Formula  Symmetry  Case  Theory  c-axis lattice parameter [angstrom]  Crystallographic density Dx [g/cm3]  Nearest-neighbor distance averaged over all atoms [angstrom]  Minimum first-shell distance around V [angstrom]  d_max from V to its first coordination shell [angstrom]  avg. transverse strain εT [%]
hexagonal B3N8V3  P-6  -3% uniaxial strain along [1-100]  DFT-r2SCAN  2.877  3.676  1.624  1.742  1.848  1.055